Calculated properties

Calculations on aqueous [MoO(OH)(H2O)4]²⁺ (octahedral, doublet) with B3LYP-D4/C-PCM with 12 explicit outer waters yield a mean bond length from Mo to oxo of 1.673 Å, a mean bond length from Mo to hydroxide of 1.918 Å, a mean bond length from Mo to water of 2.142 Å, a mean number of hydrogen bonds donated to the outer waters of 8.7 and a mean number of hydrogen bonds accepted from the outer waters of 1.3.